First-principles data

| formula | symmetry | system | theory | remark | result |
|---|---|---|---|---|---|
| GaAs | F-43m | Al_Ga at the Ga core of the 90° Shockley partial dislocation, Burgers vector 1/6⟨112⟩, line along ⟨110⟩, glide plane (111), core structure: glide set, with the double-period reconstruction, one defect per 16.0 Å of line | HSE06 on r2SCAN geometries | the same calculation in r2SCAN missed its lab check in Si | dislocation binding energy for a Fermi level 0.45 eV above the valence band maximum, positive if attractive 0.03 eV; dislocation binding energy for a Fermi level 1.19 eV above the valence band maximum, positive if attractive 0.02 eV |
| Si | Fd-3m | Ta substituting for Si at the 90° Shockley partial, Burgers vector 1/6⟨112⟩, line along ⟨110⟩, glide plane (111), core structure: glide set, with the single-period reconstruction, one defect per 15.4 Å of line | dielectric-dependent r2SCAN hybrid on r2SCAN geometries | the same calculation in r2SCAN missed its lab check; the clean core has a lower form, which was corrected for | segregation energy to the dislocation for charge state 0, sign chosen so that positive means attraction 1.67 eV |
| SiC | P6₃mc | nitrogen on the silicon sublattice at the Si core of a basal 90° Shockley partial, 4H polytype, Burgers vector 1/3⟨1-100⟩, line along ⟨11-20⟩, glide plane (0001), core structure: glide set, with the double-period reconstruction, one defect per 12.3 Å of line | dielectric-dependent r2SCAN hybrid on r2SCAN geometries | the same calculation in r2SCAN missed its lab check in Si | binding energy to the dislocation (positive = attractive) for a mid-gap Fermi level, charge state 0 at the core and +1 in the bulk 3.46 eV |